Simulation summary

HSE06 on r2SCAN geometries run on a-InGaZnO4 at a low density of 5.53 g/cm³, Ga atom (bonded to 4 O; 2.96 Å from the defect) at an O vacancy holding one H (charge +1; as H on metal; the missing O was bonded to 2 In and 1 Ga; nearest metals Ga at 2.0 Å, In at 2.1 Å, In at 2.7 Å, Ga at 3.0 Å and Zn at 3.3 Å) (remark: such values missed their lab check; a learned potential made the glass) finished: gallium-71 quadrupolar coupling C_Q = -14.9 MHz